DFT results

r²SCAN gives AlGaAg2 (C2/c) an avg. Bader vol. (Ag) of 18.8 Å^3, an avg. Bader vol. (Ga) of 16.8 Å^3 and an avg. Bader vol. (Al) of 12.2 Å^3.

r²SCAN gives Hf6Rh5Ir (Immm) an avg. Bader vol. (Hf) of 13.1 Å^3, an avg. Bader vol. (Rh) of 20.9 Å^3 and an avg. Bader vol. (Ir) of 24.1 Å^3.

r²SCAN predicts that La3NiRu (Pmmn) has an avg. Bader vol. (La) of 26.5 Å^3, an avg. Bader vol. (Ni) of 23.9 Å^3 and an avg. Bader vol. (Ru) of 26.9 Å^3.

r²SCAN gives Ni7La2P4 (Pmn21) an avg. Bader vol. (La) of 20.2 Å^3, an avg. Bader vol. (Ni) of 11.8 Å^3 and an avg. Bader vol. (P) of 16.1 Å^3.